{"compound": "wurtzite AlN", "space_group": "P63mc", "system": "pair made of a substitutional Y impurity at the Al site and a N vacancy, charge -1, spin 1, about Cs symmetry, nucleus: N with 4 Al at 1.91 to 1.95 Å and 1 Y at 2.89 Å, 2.89 Å from the atom with the most spin", "method": "DD-PBE0 on HSE06 geometries", "remark": "the ground state is unsure", "¹⁴N Fermi contact hyperfine constant [MHz]": 10.5, "¹⁴N dipolar HFCC A_dip (A∥ = A_iso + 2A_dip) [MHz]": 0.91, "¹⁴N nuclear quadrupole coupling constant [MHz]": 0.39, "spin density integrated over the atom's Voronoi cell [electrons]": 0.057}
{"compound": "InN(10-10) clean surface", "system": "neutral Ge atom on In's site, 1.61 nm² simulation cell", "method": "r2SCAN+rVV10", "bond-averaged d(Ge–host) for Ge in the surface atomic layer [angstrom]": 1.81, "mean Ge–host bond distance with Ge in the 2nd atomic layer [angstrom]": 1.89, "average Ge–host bond length for Ge in the third atomic layer [angstrom]": 1.90, "average Ge bond length to host neighbours, 4th atomic layer [angstrom]": 1.90, "mean Ge-host bond distance (Ge in the 6th atomic layer) [angstrom]": 1.90}
{"compound": "reaction SiH2Cl2* → SiHCl2* + H* on Si-terminated PtSi(011) (axes b < a < c) precovered with 3.8 CH2CHCH2 per nm²", "system": "periodic surface cell of 1.58 square nanometres", "method": "harmonic transition-state theory on optB88-vdW//rev-vdW-DF2", "remark": "the same calculation in rev-vdW-DF2 missed its lab check on clean surfaces' barriers", "log10 of the forward rate coefficient in s⁻¹ at 200 °C": 2.9, "log10 of the forward rate coefficient in s⁻¹ at 300 °C": 4.3, "log10 of the forward rate coefficient in s⁻¹ at 400 °C": 5.3, "log10 of the site-normalized backward rate constant in s⁻¹ at unit coverages, 300 °C": -1.6, "log10 of the reactive sticking coefficient at 300 °C, neglecting site blocking by the layer": -6.7}
{"compound": "Pt thermal ALD on Pt(111) with Pt(acac)2 as precursor, O2 as first co-reactant and NH3 as second co-reactant", "system": "doses: 10 Pa for 2 s then 100 Pa for 10 s then 100 Pa for 10 s, with 5 s purges, acac: acetylacetonate", "method": "a mean-field microkinetic model on r2SCAN+rVV10//rev-vdW-DF2 (worse than guessing on published processes)", "remark": "this model missed its lab check; the model has no sink for the precursor's carbon, so any that stays limits growth; no growth of Pt, with solid C favoured; that may be false, as this functional puts deposition too far uphill", "net growth per cycle (GPC) of Pt at 100 °C [atoms/nm²]": 0.033}
{"compound": "α-cristobalite SiO2(101) with a single-silanol density of 4.9 nm⁻²", "system": "band of the Si-O stretch of OH bonded to Hf and Si (one mode per cell) at the reacting site after the step Hf-O-H* + TiCl4 → Hf-O-TiCl3* + HCl (earlier: HfCl4 binds at O-H and loses Cl as HCl, then H2O replaces the grafted group's Cl with OH, releasing HCl (three times)), slab model with a cell area of 1.6 nm²", "method": "PBEsol", "remark": "not checked against measurements; the product may have lower forms; less sure, as it couples to atoms that were held; rough, from few k-points", "IR band intensity per simulation cell (sum over both field directions parallel to the surface) [km/mol]": 190}
{"compound": "ZrN", "space_group": "Fm-3m", "system": "vacancy-assisted Ir migration, replacing zirconium, with a zirconium-site vacancy as its partner", "method": "RPBE on r2SCAN geometries", "remark": "not checked against measurements; activation energies built on it missed their lab check", "Em (3D) [eV]": 2.40, "E_saddle,max (solute hops) − E_min (solute–vacancy pair) [eV]": 2.40}
{"compound": "zinc-blende SiC (3C, F-43m) containing 7.6×10²⁰ Se atoms/cm³ in place of 1.56% of the C atoms", "system": "periodically doped with neutral impurities, r2SCAN cell parameters from before doping, excluding SOC", "method": "LAK on r2SCAN geometries", "remark": "the same calculation in HSE06 missed its lab check", "calculated band gap change of the undoped host at the same electron concentration in a jellium background [eV]": -0.051, "Drude effective mass of the pure host with as many conduction electrons on a homogeneous positive background [m_0]": 0.377, "unscreened plasma energy Ep of the undoped host with an equal conduction-electron density on a uniform positive background [eV]": 2.35}
{"compound": "Ru(CO)4* → Ru(CO)3* + CO* on H-precovered, Al-terminated RuAl(100) (13.0 H/nm²)", "system": "periodic surface cell of 1.07 square nanometres", "method": "harmonic transition-state theory on optB88-vdW//rev-vdW-DF2", "remark": "the same calculation in rev-vdW-DF2 missed its lab check on clean surfaces' barriers; the saddle has no imaginary mode on a rigid slab; the layer rearranges into a higher form than its reference, and a lower one may exist; may be too fast, as any rise to the separated fragments isn't counted", "log10 of the reactive sticking coefficient at 300 °C, neglecting site blocking by the layer": 0.0}
{"compound": "GaAlAs2 (space group P-4m2) in which Be replaces 3.12% of the Al atoms (3.4×10²⁰ cm⁻³)", "system": "ordered alloy phase, periodic dopants in the neutral charge state, undoped r2SCAN lattice vectors, spin-orbit effects omitted", "method": "LAK on r2SCAN geometries", "remark": "not checked against measurements", "energy of the VBM above the Fermi level for the undoped host at the same hole concentration, assuming rigid bands [eV]": 0.120, "rigid-band density of states at the Fermi level of the undoped host at the same hole concentration [per eV per cm³]": 4.6e+21}
{"compound": "O vacancy with extra NH, near the a-Al2O3/a-SiO2 interface", "system": "z = 1.2 Å into amorphous Al2O3, with z = 0 at interface 1", "method": "HSE06", "remark": "one site in one model; a nearby site is lower; a lower state of another sort isn't counted; includes a wider rearrangement of the stack; a lower structure may be missing; not checked against measurements", "energy of the passivating reaction with atom exchange against N2 and H2 molecules (negative when exothermic), Fermi level mid-gap in amorphous Al2O3 [eV]": -1.49, "passivation reaction energy ΔE (reactant NH3, product H2, negative if exothermic), EF at amorphous Al2O3 midgap [eV]": -0.37}
{"compound": "amorphous Ga-Zn oxide (Ga:Zn = 1:1)", "system": "Zn atom (bonded to 4 O; 3.98 Å from the defect) at an O vacancy (charge +2; the missing O was bonded to 4 Zn; nearest metals Zn at 1.8 Å, Zn at 2.1 Å, Zn at 2.4 Å, Zn at 2.5 Å and Ga at 3.0 Å)", "method": "LAK on r2SCAN geometries", "remark": "such values missed their lab check; a learned potential made the glass", "⁶⁷Zn NMR quadrupolar coupling parameter C_Q [MHz]": 21.0}
{"compound": "bixbyite Y2O3", "system": "H interstitial, total spin moment of 1 μB in the 0 charge state and 0 μB in the -1 charge state, with a metastable structure in the 0 charge state", "method": "HSE06", "remark": "one charge is never the lowest (negative U); such values missed their lab check", "free-to-bound emission linewidth at 0 K (electron capture in charge state 0) [eV]": 0.59}
{"compound": "SiCl4(ads) → SiCl3(ads) + Cl(ads) on Mo3Si(110) (Si termination, N precoverage 11.8 nm⁻²)", "system": "periodic surface cell of 1.35 square nanometres", "method": "optB88-vdW//rev-vdW-DF2", "remark": "the same calculation in rev-vdW-DF2 missed its lab check on clean surfaces' barriers; the surface itself rearranges; the layer rearranges into a lower form than its reference; the layer has a lower arrangement that the search missed; counts from the reactant's rearranged layer; may include a further rebuilding of the surface", "transition-state energy relative to the adsorbed reactant [eV]": 0.43}
{"compound": "non-crystalline LaAlO3", "system": "reaction Al-O + NH3 → Al-NH2 + H-O of one molecule with one Al-O bond, at one 1.81 Å bond picked as typical, with the attacked Al bonded to 4 O, and the leaving O to 2 Al and 2 La at angles of 94°, 97° and 158° to the bond, at the transition state", "method": "r2SCAN+rVV10", "remark": "a learned potential made the glass; other bonds change too; the attacked bond doesn't fully break", "QTAIM charge of the attacked Al center [e]": 2.47, "q_Bader(leaving O) [e]": -1.51, "Bader charge on the N atom of the molecule [e]": -1.50, "Bader charge on the transferred H atom [e]": 0.62}
{"compound": "gaseous Sn(hmds)2", "system": "name: bis(bis(trimethylsilyl)amido)tin", "method": "G0W0@ωB97X-D3(BJ)//ωB97X-D3(BJ)", "binding energy of occupied level 1, counted from the highest, with levels of like energy grouped [eV]": 8.1}
{"compound": "bare NiAl(110)", "system": "ordered monolayer of the amine C6H7N (R-NH2 → RNH2*, R = phenyl), 4.33 molecules per nm², 2 per cell", "method": "rev-vdW-DF2", "average number of bonds to the surface [per molecule]": 1, "mean molecule–substrate nitrogen–aluminum bond distance [angstrom]": 2.23}
{"compound": "Al2Pt", "space_group": "Fm-3m", "system": "carbon trapped by the platinum vacancy", "method": "RPBE on rescaled r2SCAN geometries", "remark": "not checked against measurements; the lowest interstitial has a host atom off its site, which may take a high barrier to reach; in the undisturbed crystal it would dissolve less, bind to vacancies more strongly and perhaps move faster", "log₁₀(N_vac/N_host) for a trapped C fraction of 0.5 at T = 100 °C": -27.9, "log₁₀(N_vac/N_host) for a trapped C fraction of 0.5 at T = 400 °C": -15.3, "log₁₀(N_vac/N_host) for a trapped C fraction of 0.5 at T = 800 °C": -9.5}
{"compound": "O diffusion along the coincidence interface of Ru(0001) with N-terminated WC-type TaN(0001)", "system": "near-coincidence 16:13 cell, rotated through 13.9°, TaN layer under 2.2% and 2.2% in-plane strain", "method": "PBEsol", "remark": "the same calculation in r2SCAN missed its lab check; an idealized interface", "activation enthalpy of diffusion in the [2-1-10] direction, including any defect formation enthalpy [eV]": 2.66, "activation enthalpy of diffusion in the [01-10] direction, including any defect formation enthalpy [eV]": 2.66, "minimum activation energy over directions, referenced to bulk diffusion [eV]": 1.63, "effective boundary activation energy with segregation, Qgb + E_seg, minus the bulk activation energy (lowest-Q direction) [eV]": -0.45}
{"compound": "amorphous phase of InGaZnO4 (3 K/ps quench)", "system": "metal with a share of the trapped electrons at interstitial H (charge -1; with two electrons trapped on metals)", "method": "HSE06 ΔSCF on r2SCAN geometries", "remark": "not checked against measurements; a learned potential made the glass; some sites may ionize in a larger cell; most sites include a lasting rearrangement of the glass; most sites are probably less stable than at charge +1", "intersite spread in the chemical shift of the Ga 2p photoelectron binding energy (1σ, restricted to the 11 sites where that atom is Ga) [eV]": 0.31, "intersite spread in the chemical shift of the Zn 2p photoelectron binding energy (1σ, restricted to the 6 sites where that atom is Zn) [eV]": 0.15}
{"compound": "rutile TiO2", "system": "substitutional In impurity at the Ti site", "method": "DD-RSH-CAM", "In off-site displacement, q = +1 [angstrom]": 0.14}
{"compound": "(0001)-oriented wurtzite Ga0.67Sc0.33N between shorted (111)-oriented rhodium electrodes", "system": "single-domain film of 8 cation layers, minority cations ordered in zigzag chains, sharp interfaces, fcc Rh electrodes strained to the film lattice", "method": "LDA on r2SCAN+rVV10 geometries", "remark": "the same calculation in r2SCAN+rVV10 missed its lab check; includes any change in the interface's bonding", "n-type SBH difference between polarization states (away from minus toward the electrode) [eV]": -0.28}
{"compound": "bare Ta(110) substrate", "system": "ordered monolayer of the phosphonic acid C4H11O3P (R-PO(OH)2 → RPO3H* + ½ H2, R = butyl)", "method": "optB88-vdW on rev-vdW-DF2 geometries", "remark": "not checked against measurements; a small difference, which magnifies errors", "differential reaction energy per molecule from 4.35 to 5.21 molecules/nm² (negative = favorable) [eV]": -2.8}
{"compound": "adsorbate-free Ti(0001)", "system": "surface Ti atom (bonded to 9 Ti, and to N of the adsorbate; level with the adsorbate-free surface's top heavy atom) beside the adsorbed product of the step N2H4 → NHNH2* + H* (N2H4 dissociates at a bond to H), adsorbed at a surface density of 0.84 × 10¹⁴ per cm²", "method": "r2SCAN on r2SCAN+rVV10 geometries", "remark": "the product may have lower forms", "ground-state QTAIM charge of Ti [e]": 0.29, "q_Bader(Ti) with the core hole (hole charge included) [e]": -0.45}
{"compound": "a C dangling bond (backed by three Si) with added F near the interface of SiO2 on the polar faces of 4H-SiC (model 2)", "system": "1.0 Å into the 4H-SiC from interface 2, the C face, (000-1), of 4H-SiC against SiO2", "method": "HSE06", "remark": "one site in one model; shallow levels aren't counted; a lower structure may be missing", "stable charge state across the 4H-SiC band gap [e]": 0.00}
{"compound": "Si–O bond cleavage in the silicon oxynitride cluster model Si(NH2)(OH)2-OSiH3 by H2F3⁻ in aqueous solution", "system": "3 additional explicit water molecules, 1 M etchant, associative mechanism", "method": "ωB97M-V/SMD//B3LYP-D4", "remark": "this method missed its lab check; probably overstates the barrier, as another protonated group would leave first", "gas-phase electronic term ΔE‡_gas of the Gibbs energy of activation at 25 °C [kJ mol⁻¹]": 18.4, "continuum solvation contribution to ΔG‡ at 25 °C [kJ mol⁻¹]": 20.8, "zero-point vibrational energy (ZPVE) contribution to the Gibbs energy of activation at 25 °C [kJ mol⁻¹]": -1.7, "thermal enthalpy contribution to ΔG‡ at 25 °C [kJ mol⁻¹]": -2.1, "entropic contribution (−TΔS‡) to the Gibbs free energy of activation at 25 °C [kJ mol⁻¹]": 4.6}
{"compound": "Pca2₁ Hf0.5Zr0.5O2 with 6.25% Al on cation sites, compensated by vacancies on 1.56% of O sites", "system": "in-plane cell vectors of the polar phase's (001) plane scaled by +1% biaxial strain, own orientation of lowest energy, one special quasi-random Hf15Zr15Al2O63 cell", "method": "HSE06 on r2SCAN+rVV10 geometries", "remark": "not checked against measurements", "HOMO energy relative to the polar Pca2_1 film, anion-aligned [eV]": -0.01, "conduction band minimum relative to that of the polar Pca21 film (aligned at the anions) [eV]": 0.02}
{"compound": "non-crystalline Ga-Zn oxide of metal composition Ga:Zn = 5:1", "system": "O atom (bonded to 3 Ga; 3.11 Å from the defect) at interstitial H (charge -1; as a hydroxyl; nearest metals Ga at 2.3 Å, Ga at 2.5 Å, Ga at 2.6 Å, Zn at 2.7 Å and Ga at 2.9 Å)", "method": "HSE06 on r2SCAN geometries", "remark": "such values missed their lab check; a learned potential made the glass; metals trap two of the electrons", "¹⁷O QCC (C_Q) [MHz]": 5.97}
{"compound": "gaseous BiF3", "system": "name: bismuth trifluoride", "method": "G0W0@ωB97X-D3(BJ)//ωB97X-D3(BJ)", "binding energy of occupied level 1, counted from the highest, with levels of like energy grouped [eV]": 12.9}
{"compound": "C", "space_group": "Fd-3m", "system": "pair made of O at a substitutional site and Sn at a substitutional site, Q = +1, S = 1/2, point group ~Cs", "method": "HSE06", "summed spin population Σρ(C) [electrons]": 0.90, "summed spin population Σρ(O) [electrons]": 0.09, "summed spin population Σρ(Sn) [electrons]": 0.01}
{"compound": "the reaction Ni(CH3N(CH2)CH2CH2N(CH3)CH3)* → Ni* + CH3N(CH2)CH2CH2N(CH3)CH3* on Al-terminated Ni2Al3(10-11)", "method": "harmonic transition-state theory on optB88-vdW//rev-vdW-DF2", "remark": "the same calculation in rev-vdW-DF2 missed its lab check on barriers; the surface itself rearranges", "log10 of the forward rate coefficient in s⁻¹ at 200 °C": 1.0, "log10 of the forward rate coefficient in s⁻¹ at 300 °C": 3.1, "log10 of the forward rate coefficient in s⁻¹ at 400 °C": 4.6}
{"compound": "hydrogen transfer from CH2N* to the Sc/Si-terminated ScSi(010) surface (c < a < b axis convention) to give HCN* and H*", "method": "r2SCAN+rVV10//rev-vdW-DF2", "remark": "not checked against measurements", "energy of reaction with all species adsorbed separately [eV]": 0.18}
{"compound": "BN", "space_group": "F-43m", "system": "primary knock-on nitrogen atom, PKA bonded to 4 B, 184-atom supercell, T = 0 K, recoil about 3° off [111] and 68° from the direction to a bonded neighbor, impact parameter 0.2 Å with the B atom 4.7 Å ahead, single trajectory at a PKA energy of 32.6 eV", "method": "r2SCAN", "remark": "not checked against measurements", "max. PE over trajectory frames (perfect lattice taken as zero) [eV]": 25.33}